Calculations on a sheet of Ge2Sb2S5 with DFT (r2SCAN) yield a cell length a of 3.861 angstrom, an average nearest-neighbor distance of 2.678 angstrom and a z_max − z_min of the atomic positions of 12.71 angstrom. Calculations on CaMg14Nb (space group P-6m2) (-1.6% biaxial strain in the (0001) plane) with DFT (PBEsol) yield a cell length a of 6.316 angstrom, a c of 10.24 angstrom, a crystallographic density Dx of 2.221 g/cc, an average nearest-neighbor distance of 3.047 angstrom, a shortest Ca–X distance (X in the first shell) of 3.158 angstrom and a maximum distance from Ca to its first-shell neighbors of 3.244 angstrom. Calculations on NbCr2RuCN (space group Pm) (-1% biaxial strain in the (001) plane) with DFT (PBE) yield a cell length a of 6.056 angstrom, a cell parameter along the b axis of 3.052 angstrom, a c of 7.159 angstrom, a crystallographic density Dx of 8.133 g/cc, an average nearest-neighbor distance of 1.977 angstrom and a shortest Cr–X distance (X in the first shell) of 1.829 angstrom. With DFT (PBEsol), we obtain for Ni₂GeSi (space group Pmc2₁) a cell length a of 3.425 angstrom, a cell parameter along the b axis of 5.626 angstrom, a c of 5.178 angstrom, a crystallographic density Dx of 7.262 g/cc, an average nearest-neighbor distance of 2.292 angstrom and a shortest Ge–X distance (X in the first shell) of 2.316 angstrom. With DFT (PBEsol), we obtain for MgZn₂O₃ (space group Imm2) a cell length a of 3.239 angstrom, a cell parameter along the b axis of 9.675 angstrom, a c of 4.536 angstrom, a crystallographic density Dx of 4.744 g/cc and an average nearest-neighbor distance of 1.969 angstrom. Calculations on Nb₂CN (space group C2/m) (+1.5% uniaxial strain along [100]) with DFT (r2SCAN) yield a cell length a of 13.92 angstrom, a cell parameter along the b axis of 3.141 angstrom, a c of 6.305 angstrom, a crystallographic density Dx of 7.879 g/cc, an average nearest-neighbor distance of 2.182 angstrom and a shortest N–X distance (X in the first shell) of 2.147 angstrom. Calculations on AlBN₂ (space group Amm2) with rev-vdW-DF2 (remark: doubtful) yield a cell length a of 5.602 angstrom. Calculations on Pb₂HfTiO₆ (space group Pmm2) (+1.6% biaxial strain in the (001) plane) with DFT (PBE) yield a cell length a of 4.119 angstrom, a cell parameter along the b axis of 8.140 angstrom, a c of 4.195 angstrom, a crystallographic density Dx of 8.699 g/cc, an average nearest-neighbor distance of 2.065 angstrom and a shortest Pb–X distance (X in the first shell) of 2.504 angstrom.